First-principles data

formula; space group; case; functional; remark; result
amorphous In-Ga-Zn-O (In:Ga:Zn = 2:3:1); -; "O atom (bonded to 2 In and 1 Ga; 3.36 Å from the defect) at an O vacancy (charge 0; the missing O was bonded to 2 In and 2 Ga; nearest metals Ga at 1.6 Å, In at 2.0 Å, In at 2.2 Å, Ga at 2.2 Å and Zn at 3.5 Å)"; HSE06 on r2SCAN geometries; "such values missed their lab check; a learned potential made the glass"; nuclear quadrupole coupling constant C_Q of ¹⁷O 4.96 MHz
bare Pt(111) slab; -; "C atom (bonded to O and Mo; one of 3 alike) of intact adsorbed Mo(CO)6, adsorbed at a surface density of 0.94 × 10¹⁴ per cm²"; RPBE ΔSCF on r2SCAN+rVV10 geometries; "not checked against measurements; at best metastable, as a reacted form is lower"; C 1s core-level shift (work function of the adsorbate-free surface added) with respect to C bound to O and Mo in gaseous molybdenum hexacarbonyl -1.91 eV
C; Fd-3m; Li on C's site, charge +1, spin 1, about C3v symmetry, nucleus: Li with 10 C at 1.73 to 2.43 Å, part of the defect, 1.73 Å from the atom with the most spin; DD-PBE0 on HSE06 geometries; may be spin-contaminated; "⁷Li Fermi contact coupling A_iso 63.0 MHz; dipolar HFCC A_dip of ⁷Li (A∥ = A_iso + 2A_dip) -6.21 MHz; ⁷Li quadrupolar coupling constant CQ -0.10 MHz; spin density integrated over the atom's Voronoi cell 0.214 electrons"
freestanding (101)-oriented HfO2 thin film 5 cation layers thick, cut from the ferroelectric orthorhombic Pca2_1 phase; -; bulk polarization along c, pristine surfaces; r2SCAN on r2SCAN+rVV10 geometries; "not checked against measurements; it may have no barrier to the lower form; only metastable"; vacuum-level shift on going from the negatively to the positively polarised face -1.64 eV
ordered GeSe0.25S0.75; P-1, No. 2; phosphorus at the sulfur position, ordered alloy, 2i site, 3 Ge neighbors at 2.44 Å on average, most favorable growth conditions for the defect, Δμ_P = -0.09 eV, Δμ_S = -0.6 eV relative to the elements; r2SCAN+rVV10 with HSE06 band edges; not checked against measurements; "defect formation energy at the valence band maximum (q = +1) 1.18 eV; defect formation energy at the valence band maximum (q = 0) 1.12 eV; defect formation energy at the valence band maximum (q = -1) 1.19 eV; formation energy for EF in the middle of the band gap 0.38 eV"
beta-Ga2O3; C2/m; Al on Ga's site next to Ca on Ga's site, charge 0, spin 1/2, on the Ga site with 6 O at a mean 2.00 Å and the Ga site with 6 O at a mean 2.00 Å, about C1 symmetry, nucleus: Ga with 4 O at 1.79 to 1.88 Å, 3.37 Å from the atom with the most spin; HSE06; -; "⁶⁹Ga nuclear quadrupole coupling eQV_zz/h 23.4 MHz; asymmetry parameter η 0.33; spin density integrated over the atom's Voronoi cell -0.002 electrons; PAW-sphere p spin population of the atom -0.001 electrons"
tetragonal rutile SnO2; -; antimony–zinc defect pair (Sb_Sn–Zn_Sn), charge 0, spin 1/2, about Cs symmetry, nucleus: Sn with 6 O at 2.06 to 2.08 Å, 4.8 Å from the atom with the most spin, mean of 2 alike; DD-PBE0 on HSE06 geometries; -; spin density integrated over the atom's Voronoi cell 0.000 electrons
the aqueous cleavage of the Si-O bond of Si(OH)2F-OSi(OH)3 (a cluster model of SiO2) by HF2⁻; -; 1 further explicit water, etchant at 1 mol/L, associative path; r2SCAN-D4/SMD//B3LYP-D4; "this method missed its lab check; with so few waters the separated reactants lie too high, so the etchant seems too reactive"; "ΔG of the reactant complex vs. separated reactants (25 °C) -19.6 kJ/mol; activation free energy from the separated reactants to the first transition state (Si–F bond formation) at 25 °C 8.6 kJ/mol; Gibbs free energy of the intermediate (adduct) relative to the separated reactants at 25 °C -5.7 kJ/mol; free-energy change from the separated reactants to the second transition state (Si–O bond scission accompanied by hydrogen transfer) at 25 °C 18.6 kJ/mol; Gibbs free energy change from the separated reactants to the product complex at 25 °C -26.5 kJ/mol"
amorphous In-Ga-Zn-O (In:Ga:Zn = 1:3:6); -; "metal with the most spin at an O vacancy holding one H (charge 0; with one electron trapped on metals)"; HSE06 on r2SCAN geometries; "not checked against measurements; a learned potential made the glass; this method's Ga and In couplings were 30 to 70% too small in two measured radicals; the isotropic part lacks core polarization; such forms are almost never the stable ones; most sites may ionize in a larger cell"; "isotropic ¹¹⁵In hfcc, mean across 4 sites where it is In 5868 MHz; A_iso(¹¹⁵In) (min. of 4 sites where that metal is In) 4718 MHz; isotropic ¹¹⁵In HFCC (maximum over 4 sites with In as that atom) 7011 MHz; scatter (1σ) of the isotropic ¹¹⁵In hyperfine coupling over 4 sites where that is In 989 MHz"
elementary step CpAl(CH3CH(CH2)CH3)2* → CpAl(CH3CH(CH2)CH3)* + CH3CH(CH2)CH3* over IrAl(110) with mixed Al/Ir termination; -; -; rev-vdW-DF2; "this method missed its lab check; an adsorbate's ring lies on the surface, and has nearly left its metal"; Ea from the adsorbed reactant 0.44 eV
alpha-Al2O3; -; mercury at the aluminum position, charge +1, spin 1, about C3 symmetry, nucleus: Al with 6 O at 1.82 to 1.97 Å, 2.9 Å from the atom with the most spin, mean of 3 alike; r2SCAN on HSE06 geometries; the isotropic part lacks core polarization; "²⁷Al Fermi contact coupling A_iso -5.35 MHz; ²⁷Al anisotropic hyperfine constant b (A∥ = a + 2b) 0.28 MHz"
amorphous In-Ga-Zn-O (In:Ga:Zn = 4:1:1); -; O atom (bonded to 4 In at 2.06 to 2.35 Å) (the lower in coupling of 2 such), non-defective cell, melt-quench realization 5; r2SCAN with semicore states; "such values missed their lab check; a learned potential made the glass"; nuclear quadrupole coupling constant C_Q of ¹⁷O -3.07 MHz
3R-MoS2; R3m; Bi on Mo's site; HSE06; "spin-orbit coupling matters here, and is left out; this method missed its lab check"; "(0/-) defect level above the top of the valence band 0.17 eV; (0/-) defect level below the bottom of the conduction band 1.12 eV"
an O vacancy with added H near the interface of amorphous La2O3 on amorphous SiO2; -; 2.4 Å into the amorphous La2O3 from interface 1; HSE06; "one site in one model; this method missed its lab check"; Fermi-contact term A_iso for La-139, atom of highest spin density, q = 0 136.5 MHz
H-covered Ge(100)-p(2×1) with all dimers doubly occupied (one H per dimer Ge); -; "O atom (in OH; bonded to H, and to Ge of the surface) of reacted atomic O (turned into OH (with H from the slab, on Ge)), adsorbed at a surface density of 0.78 × 10¹⁴ per cm²"; PBEsol ΔSCF on r2SCAN+rVV10 geometries; other products may be lower; O 1s BE (vs. E_vac of the adsorbate-free surface, one-point calibration to experiment) 535.96 eV
zinc- and silicon-codoped wurtzite GaN, with 16.7% and 16.7% of cation sites occupied, respectively; -; film orientation (0001), +2% biaxial strain, single quasi-random Ga32Zn8Si8N48 supercell, lowest unconstrained path located for switching 48 formula units; HSE06 on r2SCAN+rVV10 geometries; -; calculated band gap Eg (at the transition state) 2.69 eV